crystal	symmetry	theory	remark	energy relative to the composition-weighted average of InGaSb₂ and InGaP₂ in their P3m1 forms [meV atom⁻¹]
InGaSbP	Cm	r2SCAN	doubtful: it includes the strain energy of another functional's geometry	6.456
In3Ga3Sb5P	P31m	PBEsol	-	-3.139